First-principles data

According to Meep, on r²SCAN, orthorhombic Sc2SbS (No. 62) has a wire-grid polarizer extinction ratio at 365 nm of 23.7 dB and a WGP transmittance at 365 nm of 66 %.

At the Meep, on r²SCAN with the gap of HSE06 level, tetragonal CuBS2 (No. 122) shows a wire-grid polarizer extinction ratio at 365 nm of 1.2 dB and a WGP transmittance at 365 nm of 95 %.